Computed values

α-Al2O3 (R-3c), Os on Al's site, charge 0, spin 1/2, about C3 symmetry, nucleus: Al with 6 O at 1.85 to 1.99 Å, 3.55 Å from the atom with the most spin, mean of 3 alike by PBEsol on HSE06 geometries -> ²⁷Al quadrupolar coupling constant -3.49 MHz, Voronoi spin population of the atom 0.002 electrons
aluminum nitride (AlN), Tc-on-Al substitution, charge +2, spin 1, about C3v symmetry, nucleus: Al with 4 N at 1.87 to 1.96 Å, 3.19 Å from the atom with the most spin, mean of 3 alike by DFT-HSE06 -> ²⁷Al quadrupolar coupling constant 6.98 MHz, η 0.17, Voronoi spin population of the atom 0.010 electrons, site-projected net spin of s character (PAW sphere) 0.001 electrons, p-orbital spin population in the atom's PAW sphere 0.005 electrons, d-orbital spin population in the atom's PAW sphere 0.002 electrons